Li6VSe4Br3 [R3], elements: Br and Se; r²SCAN; energy of the cheapest swap of Br and Se: 1.66 eV